cubic KYSn2O6 (space group #225) | AM05 (remark: doubtful: it includes the strain energy of another functional's geometry) | energy difference ΔE with respect to the Amm2 phase: 175.7 meV per atom
Al3B5C (space group Amm2) | PBE | average volume per atom: 8.7 Å^3/atom